formula	symmetry	case	method	remark	result
amorphous In-Ga-Zn oxide (In:Ga:Zn = 3:1:1)	-	O atom (bonded to 3 In and 1 Zn; 3.64 Å from the defect) at interstitial H (charge -1; as H on metal; nearest metals In at 1.8 Å, In at 2.2 Å, In at 2.8 Å, Ga at 3.6 Å and In at 3.6 Å)	r2SCAN meta-GGA	such values missed their lab check; a learned potential made the glass; the structure isn't a minimum in HSE06; usually not the lowest form at this charge; includes a lasting rearrangement of the glass	electric quadrupole coupling constant C_Q of the O-17 nucleus 3.81 MHz; electric field gradient asymmetry parameter 0.40
the reaction Al(CH3)2ClI* → Al(CH3)ClI* + CH3* on Al-terminated D023-ZrAl3(110)	-	-	harmonic transition-state theory on r2SCAN+rVV10//rev-vdW-DF2	the same calculation in rev-vdW-DF2 missed its lab check on barriers	log10 of the rate constant of the forward reaction in s⁻¹ at 200 °C 1.0; log10 of the rate constant of the forward reaction in s⁻¹ at 300 °C 3.1; log10 of the rate constant of the forward reaction in s⁻¹ at 400 °C 4.5; log10 of the reverse rate constant in s⁻¹ at 300 °C, per site at unit coverages -1.1
polar Pca2₁ phase of Hf0.5Zr0.5O2 with 3.12 cat.% Sr and compensating vacancies on 1.56% of O sites	-	clamped to the polar phase's (001) plane at -1% biaxial strain, in its own lowest orientation, one quasi-random Zr16Hf15SrO63 cell	HSE06 on r2SCAN+rVV10 geometries	not checked against measurements	offset of the highest occupied level from that of the polar Pca2_1 film, aligned at the anions 0.00 eV; conduction band edge relative to that of the polar Pca21 film, with levels aligned at the anions 0.00 eV
added argon atom in amorphous Ti35Al15N50	-	mean over cells	r2SCAN on a learned potential's geometries	an unconverged hop may be higher; a learned potential made the glass	average site-to-site jump length along the minimum-barrier percolating pathway 1.4 angstrom
an O vacancy near the interface of SiO2 on Si(001) (model 3)	-	0.9 Å into the Si from interface 1, total charge 0, reaction: Si-Si + H2O → Si-OH + H-Si	r2SCAN meta-GGA	one path at one site in one model; the bonds that change differ from those named; not checked against measurements	apparent reaction barrier measured from the isolated neutral site and gaseous H2O 0.25 eV; E_FS − E(site⁰) − E(H2O, gas) -1.21 eV
HfZrO4	Pc	vacancy of O next to a vacancy of Zr, on the O site with 2 Hf + 2 Zr neighbours at a mean 2.19 Å, net spin 0 μB at charge +2 and 1 μB at charge +1, in a metastable form at charge +1	HSE06 hybrid DFT	a lower electronic state was found; one vibration describes it poorly; the host also self-traps holes; from an extrapolated curve; such barriers missed their lab check, and real ones can be far lower	non-radiative hole-capture barrier by Marcus theory, starting from charge state +1 0.30 eV
diamond (C)	-	substitutional Zn dopant, net spin 2 μB at charge 0 and 1 μB at charge -1	r2SCAN meta-GGA	the spin is unsure	ΔQ (0/-1) 0.56 amu^½ Å; ΔR_max between charge states 0 and -1 0.05 angstrom
a single W adatom on Au(111) under 1.5% of biaxial compression	-	-	transition-state theory on r2SCAN+rVV10	not checked against measurements; the adatom is metastable, as it's lower once it enters or rearranges the surface; only a scale, as the barrier is under 3 kT	jump rate per path along the easiest diffusion direction at 25 °C 1.5e+11 s⁻¹; jump rate per path along the easiest diffusion direction at 100 °C 2.5e+11 s⁻¹; jump rate per path along the easiest diffusion direction at 250 °C 4.3e+11 s⁻¹; jump rate per path along the easiest diffusion direction at 400 °C 5.9e+11 s⁻¹
amorphous oxide with a metal composition of In:Ga:Zn = 5:1:3	-	O atom (neighbours Ga at 1.82 Å (which has 4 O), Zn at 1.99 Å (4 O), In at 2.10 Å (5 O); 2.57 Å from the defect) at an O vacancy (charge +2; the missing O was bonded to 2 In and 1 Ga; nearest metals In at 1.4 Å, In at 2.5 Å, Zn at 2.9 Å, Ga at 3.0 Å and Zn at 3.3 Å)	LAK with a full core hole on r2SCAN geometries	such values missed their lab check; a learned potential made the glass; includes a lasting rearrangement of the glass	ΔE_onset (O K-edge XAS, relative to the same atom without the defect) -0.31 eV; O K-edge NEXAFS centroid shift referenced to the same atom without the defect 0.12 eV
gaseous GeBr4	-	name: germanium tetrabromide	binary-encounter-Bethe (BEB) theory on Hartree-Fock orbitals with an ωB97M-V threshold	this method missed its lab check	maximum total electron-impact ionization cross section 18.1 Å²
gaseous NbCl4(OiPr)	-	name: tetrachloro(isopropoxo)niobium	ωB97M-V//ωB97X-D3(BJ)	not checked against measurements; the ion is at best metastable	adiabatic ionisation potential (AIP) 9.52 eV
β-Si3N4(0001) termination carrying 6.0 NH2 + 6.0 NH per nm²	-	C atom (in C6H14O3V; bonded to H, O and 2 C; one of 2 alike) of the adsorbed product of the step N-H* + VO(OiPr)3 → N-VO(OiPr)2* + iPrOH, coverage 0.67 per nm²	HSE06 ΔSCF on r2SCAN+rVV10 geometries	its lab check passed, but had no case like this; the product may have lower forms	BE(C 1s) relative to E_vac of the surface prior to adsorption (single-line experimental calibration) 290.79 eV